Simulation summary

According to GLLB-SC, HfPtS₃Se in Pm, No. 6 has a harmonic mean of the directional hole effective masses of 0.920 mₑ.
According to DFT-PBEsol, Bi₃SbV₄O₁₆ in P2, No. 3 (remark: doubtful: two programs disagree under PBEsol) has a harmonic mean of the directional hole effective masses of 1.204 mₑ.